{"compound": "monoclinic HfO2", "space_group": "P21/c", "system": "Co on Hf's site, net spin 3 μB at charge +2 and 2 μB at charge +1, in a metastable form at charge +2", "method": "HISS", "remark": "the same atoms are lower as another defect; the spin is unsure; the host also self-traps holes; such values missed their lab check", "vertical photoionization energy (hole release from charge +2) [eV]": 2.11}